We ran HSE12s on La₄PtCu₂Pd in Pmm2 and found that its average volume per atom is 26.1 Å³/atom. When MgAl₂SnO₆ in R3 is calculated with SevenNet-l3i5 (machine-learned potential), the elastic constant C44 is 89.59 GPa, the Poisson's ratio (Voigt–Reuss–Hill average) is 0.268, the polycrystalline longitudinal sound velocity is 8.018 km/s, the aggregate shear-wave velocity VS is 4.512 km/s and the elastic Debye temperature θD is 692.4 K. When Hf₇Mo in P4/mmm is calculated with mBEEF, the mean density of states in a window of roughly ±0.2 eV centred on EF is 1.539 states/eV per atom. When Sn₂Ge₂SeTe₃ in Cm (+1.5% shear deformation between [010] and [001]) is calculated with DFT-r2SCAN, the mean distance to the closest neighbouring atom is 2.784 angstrom, the shortest center-to-vertex distance in the Sn coordination polyhedron is 2.841 angstrom and the longest center-to-vertex distance in the Sn coordination polyhedron is 3.367 angstrom.